CCCC* → 2 C2* on Al/Rh-terminated RhAl(110)
functional: r²SCAN+rVV10//rev-vdW-DF2
remark: the same calculation in rev-vdW-DF2 missed its lab check
ETS − EIS, with the adsorbed reactant as initial state: 1.28 eV

SiClF3 surface species on a NbSi2(10-12) slab with silicon termination
functional: optB88-vdW//rev-vdW-DF2
remark: the same calculation in rev-vdW-DF2 missed its lab check on binding energies
ΔG of adsorption at 200 °C and a pressure of 10 Pa, harmonic adsorbate model: 0.80 eV
ΔG of adsorption at 300 °C and a pressure of 10 Pa, harmonic adsorbate model: 1.02 eV
ΔG of adsorption at 400 °C and a pressure of 10 Pa, harmonic adsorbate model: 1.25 eV